Calculated properties

* baddeleyite-type TiO2 with 4 Hf for Ti in 8 formula units, one quasi-random cell, stress-free: r2SCAN+rVV10 (remark: not checked against measurements; functionals give different forms of the baddeleyite-type cell; these methods wrongly put other TiO2 phases below rutile; the baddeleyite-type cell's phonons weren't tested) energy with the rutile phase taken as zero -82.1 meV per formula unit
* anatase TiO2 co-doped with 2 Al on Ti and 2 F on O sites per 8 formula units, lowest arrangement found, stress-free: DFT (PBEsol) (remark: the same calculation in r2SCAN+rVV10 missed its lab check; these methods wrongly put other TiO2 phases below rutile) energy with the rutile phase taken as zero 3.8 meV per formula unit
* α-PbO2-type TiO2 with 2 B substituted for Ti and 1 O vacancy per 16 formula units, lowest arrangement found, stress-free: DFT (PBEsol) (remark: the same calculation in r2SCAN+rVV10 missed its lab check; these methods wrongly put other TiO2 phases below rutile; the α-PbO2-type cell's phonons weren't tested) energy with the rutile phase taken as zero 12.9 meV per formula unit
* Ge-substituted brookite TiO2 (7 Ge replacing Ti per 8 formula units), one quasi-random cell, stress-free: r2SCAN+rVV10 (remark: this method missed its lab check; these methods wrongly put other TiO2 phases below rutile; the brookite cell's phonons weren't tested) energy with the rutile phase taken as zero 159.2 meV per formula unit
* α-PbO2-type TiO2 with 2 B substituted for Ti and 1 O vacancy per 12 formula units, lowest arrangement found, stress-free: DFT (PBEsol) (remark: the same calculation in r2SCAN+rVV10 missed its lab check; the rutile cell is partly reconstructed; the rutile cell can't hold a distortion that may lower it; these methods wrongly put other TiO2 phases below rutile; the α-PbO2-type cell's phonons weren't tested) energy with the rutile phase taken as zero 15.9 meV per formula unit
* anatase cell of 8 TiO2 units with 2 of its Ti sites occupied by W and 1 left vacant, lowest arrangement found, stress-free: DFT (PBEsol) (remark: the same calculation in r2SCAN+rVV10 missed its lab check; these methods wrongly put other TiO2 phases below rutile) energy with the rutile phase taken as zero 4.1 meV per formula unit
* anatase TiO2 with 1 Lu for Ti and 1 interstitial H in 8 formula units, lowest arrangement found, stress-free: HSE06 on r2SCAN+rVV10 geometries (remark: the same calculation in r2SCAN+rVV10 missed its lab check; these methods wrongly put other TiO2 phases below rutile) energy with the rutile phase taken as zero -64.5 meV per formula unit
* 8-formula-unit cell of α-PbO2-phase TiO2 containing 1 Nd and 1 Ta in place of Ti atoms, lowest arrangement found, stress-free: r2SCAN+rVV10 (remark: this method missed its lab check; functionals give different forms of the rutile cell; the α-PbO2-type cell is partly reconstructed; these methods wrongly put other TiO2 phases below rutile; the α-PbO2-type cell's phonons weren't tested) energy with the rutile phase taken as zero -150.0 meV per formula unit
* α-PbO2-type TiO2 with 1 Si for Ti in 8 formula units, stress-free: DFT-LDA (remark: the same calculation in r2SCAN+rVV10 missed its lab check; these methods wrongly put other TiO2 phases below rutile; the α-PbO2-type cell's phonons weren't tested) energy with the rutile phase taken as zero -33.7 meV per formula unit
* anatase TiO2 with 1 La for Ti and 1 F for O in 16 formula units, lowest arrangement found, stress-free: HSE06 on r2SCAN+rVV10 geometries (remark: the same calculation in r2SCAN+rVV10 missed its lab check; the rutile cell is partly reconstructed; the rutile cell can't hold a distortion that may lower it; these methods wrongly put other TiO2 phases below rutile) energy with the rutile phase taken as zero -121.6 meV per formula unit
* Hf-doped anatase TiO2 (1 Hf replacing Ti per 8 f.u.), stress-free: HSE06 on r2SCAN+rVV10 geometries (remark: the same calculation in r2SCAN+rVV10 missed its lab check; these methods wrongly put other TiO2 phases below rutile) energy with the rutile phase taken as zero -90.9 meV per formula unit
* baddeleyite-type TiO2 with 4 Zr for Ti in 8 formula units, one quasi-random cell, stress-free: DFT-LDA (remark: not checked against measurements; functionals give different forms of the baddeleyite-type cell; these methods wrongly put other TiO2 phases below rutile; the baddeleyite-type cell's phonons weren't tested) energy with the rutile phase taken as zero -161.5 meV per formula unit
* anatase TiO2 co-doped with 1 Y on Ti and 1 F on O sites per 16 formula units, lowest arrangement found, stress-free: r2SCAN+rVV10 (remark: this method missed its lab check; the rutile cell can't hold a distortion that may lower it; these methods wrongly put other TiO2 phases below rutile) energy with the rutile phase taken as zero -3.2 meV per formula unit
* α-PbO2-type TiO2 with 1 Ca substituted for Ti and 1 O vacancy per 8 formula units, lowest arrangement found, stress-free: DFT (PBEsol) (remark: the same calculation in r2SCAN+rVV10 missed its lab check; the α-PbO2-type cell is partly reconstructed; these methods wrongly put other TiO2 phases below rutile; the α-PbO2-type cell's phonons weren't tested) energy with the rutile phase taken as zero -51.2 meV per formula unit
* anatase TiO2 with 2 Ga for Ti and 2 interstitial H in 8 formula units, lowest arrangement found, stress-free: DFT-LDA (remark: the same calculation in r2SCAN+rVV10 missed its lab check; these methods wrongly put other TiO2 phases below rutile) energy with the rutile phase taken as zero 24.3 meV per formula unit
* α-PbO2-type TiO2 with 1 Lu for Ti and 1 Ta for Ti in 8 formula units, lowest arrangement found, stress-free: r2SCAN+rVV10 (remark: this method missed its lab check; functionals give different forms of the α-PbO2-type cell; these methods wrongly put other TiO2 phases below rutile; the α-PbO2-type cell's phonons weren't tested) energy with the rutile phase taken as zero -58.9 meV per formula unit
* α-PbO2-type TiO2, stress-free: DFT-LDA (remark: the same calculation in r2SCAN+rVV10 missed its lab check; these methods wrongly put other TiO2 phases below rutile; the α-PbO2-type cell's phonons weren't tested) energy with the rutile phase taken as zero -28.5 meV per formula unit
* α-PbO2-type TiO2 with 1 In for Ti and 1 V for Ti in 8 formula units, lowest arrangement found, stress-free: r2SCAN+rVV10 (remark: this method missed its lab check; these methods wrongly put other TiO2 phases below rutile; the α-PbO2-type cell's phonons weren't tested) energy with the rutile phase taken as zero -55.9 meV per formula unit
* anatase cell of 8 TiO2 units with 4 Ga and 4 Sb occupying Ti positions, lowest arrangement found, stress-free: r2SCAN+rVV10 (remark: this method missed its lab check; these methods wrongly put other TiO2 phases below rutile) energy with the rutile phase taken as zero 273.4 meV per formula unit
* α-PbO2-structured TiO2 with 3 Hf replacing Ti for every 8 formula units, one quasi-random cell, stress-free: DFT-LDA (remark: the same calculation in r2SCAN+rVV10 missed its lab check; these methods wrongly put other TiO2 phases below rutile; the α-PbO2-type cell's phonons weren't tested) energy with the rutile phase taken as zero -41.6 meV per formula unit
* anatase TiO2 supercell of 8 formula units with 2 Ti replaced by Ga and 1 O vacancy, lowest arrangement found, stress-free: HSE06 on r2SCAN+rVV10 geometries (remark: the same calculation in r2SCAN+rVV10 missed its lab check; the anatase cell is probably only metastable; these methods wrongly put other TiO2 phases below rutile) energy with the rutile phase taken as zero -104.9 meV per formula unit
* anatase TiO2 with 2 Y for Ti and 2 interstitial H in 8 formula units, lowest arrangement found, stress-free: DFT (PBEsol) (remark: the same calculation in r2SCAN+rVV10 missed its lab check; the anatase cell is partly reconstructed; these methods wrongly put other TiO2 phases below rutile) energy with the rutile phase taken as zero -83.3 meV per formula unit
* brookite TiO2:Er (2 Er_Ti + 1 V_O per 8 f.u.), lowest arrangement found, stress-free: r2SCAN+rVV10 (remark: this method missed its lab check; the brookite cell is partly reconstructed; these methods wrongly put other TiO2 phases below rutile; the brookite cell's phonons weren't tested) energy with the rutile phase taken as zero -157.6 meV per formula unit
* α-PbO2-type TiO2 with 2 Sr for Ti and 2 O vacancies in 8 formula units, lowest arrangement found, stress-free: DFT-LDA (remark: the same calculation in r2SCAN+rVV10 missed its lab check; the rutile cell is probably only metastable; the rutile cell is partly reconstructed; functionals give different forms of the rutile cell; the α-PbO2-type cell is probably only metastable; the α-PbO2-type cell is partly reconstructed; these methods wrongly put other TiO2 phases below rutile; the α-PbO2-type cell's phonons weren't tested) energy with the rutile phase taken as zero 55.7 meV per formula unit
* anatase cell of 8 TiO2 units with 1 Y and 1 Sb occupying Ti positions, lowest arrangement found, stress-free: DFT (PBEsol) (remark: the same calculation in r2SCAN+rVV10 missed its lab check; these methods wrongly put other TiO2 phases below rutile) energy with the rutile phase taken as zero -18.7 meV per formula unit
* anatase cell of 8 TiO2 units with 2 In and 1 Mo occupying Ti positions, lowest arrangement found, stress-free: DFT-LDA (remark: the same calculation in r2SCAN+rVV10 missed its lab check; these methods wrongly put other TiO2 phases below rutile) energy with the rutile phase taken as zero 26.3 meV per formula unit
* 8-formula-unit cell of α-PbO2-phase TiO2 containing 1 Sc and 1 Sb in place of Ti atoms, lowest arrangement found, stress-free: r2SCAN+rVV10 (remark: this method missed its lab check; these methods wrongly put other TiO2 phases below rutile; the α-PbO2-type cell's phonons weren't tested) energy with the rutile phase taken as zero -20.7 meV per formula unit
* anatase cell of 8 TiO2 units with 1 Bi and 1 Ta occupying Ti positions, lowest arrangement found, stress-free: DFT-LDA (remark: the same calculation in r2SCAN+rVV10 missed its lab check; these methods wrongly put other TiO2 phases below rutile) energy with the rutile phase taken as zero -53.6 meV per formula unit
* brookite TiO2 with 1 Te for Ti in 8 formula units, stress-free: HSE06 on r2SCAN+rVV10 geometries (remark: the same calculation in r2SCAN+rVV10 missed its lab check; these methods wrongly put other TiO2 phases below rutile; the brookite cell's phonons weren't tested) energy with the rutile phase taken as zero -51.9 meV per formula unit
* α-PbO2-type TiO2 with 2 Lu for Ti and 1 O vacancy in 8 formula units, lowest arrangement found, stress-free: r2SCAN+rVV10 (remark: this method missed its lab check; the α-PbO2-type cell is probably only metastable; the α-PbO2-type cell is partly reconstructed; these methods wrongly put other TiO2 phases below rutile; the α-PbO2-type cell's phonons weren't tested) energy with the rutile phase taken as zero -72.4 meV per formula unit
* 8-formula-unit cell of α-PbO2-phase TiO2 containing 1 La and 1 P in place of Ti atoms, lowest arrangement found, stress-free: DFT (PBEsol) (remark: the same calculation in r2SCAN+rVV10 missed its lab check; the rutile cell is partly reconstructed; the α-PbO2-type cell is probably only metastable; the α-PbO2-type cell is partly reconstructed; these methods wrongly put other TiO2 phases below rutile; the α-PbO2-type cell's phonons weren't tested) energy with the rutile phase taken as zero -22.0 meV per formula unit
* brookite SnO2, stress-free: DFT-LDA (remark: the same calculation in r2SCAN+rVV10 missed its lab check; the brookite cell's phonons weren't tested) energy with the rutile phase taken as zero 190.1 meV per formula unit